formula & symmetry & system & method & remark & result & experiment \\
\hline
Cu3AsS4 & P-43m & under biaxial strain of -2.4% in the (001) plane & r2SCAN & - & mass density 4.583 g/cm3; nearest-neighbor distance averaged over all atoms 2.258 Å; shortest bond length from As to its first coordination sphere 2.284 Å; longest center-to-vertex distance in the As coordination polyhedron 2.284 Å; out-of-plane strain ε_⊥ for the (001) orientation 3.025 % & unstrained Cu3AsS4 (enargite, Pmn21): density = 4.45 g/cm³ (specific gravity) \\
C8H12O4 & P-1 & at 6 GPa & rVV10 & - & directional harmonic mean hole mass ⟨1/m_h*⟩⁻¹ 2.082 m₀ & - \\
CrO & P4_2/mmc & -2.4% biaxial strain in (001), no Poisson relaxation & HSE06 & - & magnetic moment 0.00 μ_B/atom & - \\
PtNiPdSi2 & Pmc2_1 & +2.4% biaxial strain in (100), no Poisson relaxation & rev-vdW-DF2 & - & electronic density of states near the Fermi level (within about 0.2 eV) 0.180 states/eV per atom & - \\
Zn3Ir4Si & I4/mmm & - & r2SCAN+SOC & - & ΔH_f -0.37 eV/atom & - \\
Fe7Co & Pmmm & - & PET-OMat-S (machine-learned potential) & - & ΔH_f -0.02 eV/atom & - \\
Hf3Nb2Pt & Cmmm & - & SevenNet-l3i5 (machine-learned potential) & without LO-TO splitting & highest phonon wavenumber at q = 0 (without LO–TO splitting) 145 cm^-1 & - \\
CuTeBiSe & R3m & - & HSE06 & doubtful: two programs disagree under PBEsol & unit cell dimension a 4.745 Å; unit cell dimension c 19.05 Å; ⟨d_NN⟩ (Bi site, 4-fold coordination) 2.807 Å & - \\
Sn2Fe & I4/mcm & applied [100]–[001] shear of +4.5% & HSE06 & - & computed energy band gap 0.00 eV & - \\
Al2GaSe3 & C2/m & lattice parameters set to GaAl2Te3 values & r2SCAN-L & - & effective mass of electrons 0.36 m₀ & - \\
Ag3K3SbAs & R3m & under an applied pressure of 1.5 GPa & GW (G0W0@HSE06) & - & computed energy band gap 1.86 eV & - \\
BaSrLa2N2O2 & R3m & R3m order with 20% unlike pairs & PBEsol & - & volume 18.5 Å3/atom & - \\